Calculated properties

[binary-encounter-Bethe (BEB) theory on Hartree-Fock orbitals with an ωB97M-V threshold] gaseous VS2, name: vanadium disulfide (remark: not checked against measurements; its ionization threshold is unsure): total EI cross section (10 eV) = 0.317 Å², total EI cross section (12 eV) = 1.22 Å², total EI cross section (15 eV) = 3.35 Å², total EI cross section (20 eV) = 6.10 Å²
[binary-encounter-Bethe (BEB) theory on G0W0 levels//ωB97X-D3(BJ)] gaseous BCl(OiPr), name: chloro(isopropoxo)boron (remark: not checked against measurements): total EI cross section (10 eV) = 0.171 Å², total EI cross section (12 eV) = 0.407 Å², total EI cross section (15 eV) = 1.69 Å², total EI cross section (20 eV) = 5.03 Å², total EI cross section (30 eV) = 10.0 Å², total EI cross section (50 eV) = 14.2 Å²
[binary-encounter-Bethe (BEB) theory on G0W0 levels//ωB97X-D3(BJ)] gaseous As(SiH3)3, name: tris(silyl)arsine (remark: not checked against measurements): total EI cross section (10 eV) = 0.121 Å², total EI cross section (12 eV) = 1.16 Å², total EI cross section (15 eV) = 4.12 Å², total EI cross section (20 eV) = 9.06 Å², total EI cross section (30 eV) = 15.2 Å², total EI cross section (50 eV) = 18.5 Å²
[binary-encounter-Bethe (BEB) theory on G0W0 levels//ωB97X-D3(BJ)] gaseous CFBrI, name: bromofluoroiodomethyl radical (remark: not checked against measurements): total EI cross section (10 eV) = 0.102 Å², total EI cross section (12 eV) = 0.810 Å², total EI cross section (15 eV) = 2.66 Å², total EI cross section (20 eV) = 5.38 Å², total EI cross section (30 eV) = 8.99 Å², total EI cross section (50 eV) = 11.6 Å²